DFT results

With PBEsol, we obtain for the (110) surface of thortveitite-type Mg2As2O7 (C2/m) (5.1 Å film) an E_vac − E_VBM of 7.7 eV.
With PET-OMat-S (machine-learned potential), we obtain for a P_{Ge} center (site 2 of 3) in trigonal ordered Sn₀.₅Ge₀.₅ (P3m1, No. 156) (1 out of 12) a substitution energy E_sub of 0.4 eV.